DFT results

| Crystal | Space group | Case | Theory | me* [m_0] |
|---|---|---|---|---|
| Au2In2SeS3 | C2 | - | PBEsol | 0.40 |
| ordered W0.5Mo0.5Te2 | P-6m2, no. 187 | +0.5% equibiaxial strain in (0001) | rev-vdW-DF2 | 0.47 |